crystal & space group & system & functional & result \\
\hline
orthorhombic CdZnAl$_{2}$Ga$_{2}$O$_{8}$ & Imm2, no. 44 & - & LDA & hole mass (harmonic mean over directions) 1.011 m_e \\
hexagonal Pt$_{3}$In$_{2}$ & P6$_{3}$/mmc, no. 194 & (0001) surface, 6.9 Å film & PBEsol & surface energy 1.1 J/m2 \\
monoclinic GeSi$_{3}$O$_{8}$ & C2, no. 5 & neutral Si vacancy (site 2 of 2), 24-atom cell & PBEsol & net spin moment of the cell 4 μB; largest spin moment on one atom 0.562 μB \\
3C-silicon carbide & F$\bar{4}$3m, no. 216 & (110) surface, 6.2 Å film, hydrogen-capped & PBE & electron affinity 2.7 eV \\
trigonal SnSi$_{3}$Ge$_{4}$ & P3m1, no. 156 & neutral Si vacancy (next to 4 Si), 32-atom cell & LAK & density of states within about 0.4 eV of the Fermi level 0.154 states/eV per atom \\
monoclinic Nb$_{2}$Mo$_{3}$ & C2/m, no. 12 & (100) surface, 6.5 Å film & rev-vdW-DF2 & work function 3.8 eV \\
orthorhombic GeSnO$_{4}$ & Pmmm, no. 47 & - & PBEsol & energy of formation -1.7 eV/atom \\
monoclinic Ti$_{5}$VN$_{6}$ & C2/m, no. 12 & (100) surface, 6.3 Å film & LDA & surface energy 1.6 J/m2 \\